Simulation summary

At the PET-MAD (on structures that it relaxed, not DFT) level, GeNbNi(210) surface (space group Pnma, orthorhombic) shows a MLIP activation barrier E_a for H₂ dissociation from the gas phase at MLIP-optimized geometries of 0.00 eV and an energy barrier for H₂(ads) dissociation from a machine learning force field (MLFF), with structures optimised by the same model of 0.19 eV.

At the PET-MAD (on structures that it relaxed, not DFT) level, AlReSi(110) surface (space group I4mm, tetragonal) shows a MLIP activation barrier E_a for H₂ dissociation from the gas phase at MLIP-optimized geometries of 0.00 eV.

According to PET-MAD (on structures that it relaxed, not DFT), the (131) surface of LaNiGeSi (space group Cmcm) has a MLIP activation barrier E_a for H₂ dissociation from the gas phase at MLIP-optimized geometries of 0.00 eV and an energy barrier for H₂(ads) dissociation from a machine learning force field (MLFF), with structures optimised by the same model of 0.12 eV.